According to HISS, a (10-10) slab of PdSn (P63/mmc, #194) (7.1 Å slab) has a work function of 4.39 eV.
According to GGA-PBEsol, a (101) slab of AlMn3V2 (P4/mmm, #123) (8.2 Å slab) (remark: doubtful) has a work function of 3.86 eV.